- Mg4NiO5 (P63/mmc), temperature: 300: Boltzmann equation in PET-OMat, on a structure that the potential relaxed and DFT didn't average lattice thermal conductivity at 300 K from the Boltzmann transport equation with a machine-learned potential 14.01 W m-1 K-1, isotopically pure mean κ_L at 300 K (MLIP, BTE) 15.28 W m-1 K-1, mean relative phonon linewidth at 300 K (BTE, machine-learning potential) 1.20 %, off-diagonal fraction κ_OD/κ_L at 300 K (phonon Boltzmann transport, MLFF) 4.91 %, fraction of the scattering of heat-carrying phonons arising from four-phonon (4ph) processes at 300 K in a Boltzmann transport calculation with a machine learning interatomic potential (MLIP) 10.0 %, Λ_50 at 300 K (phonon BTE, MLIP) 12.0 nm